Calculations on CsRb<sub>2</sub>Au<sub>3</sub>Sb<sub>2</sub> (R-3m, #166) with r2SCAN+D3(BJ) yield an electron effective mass m* of 0.29 m0.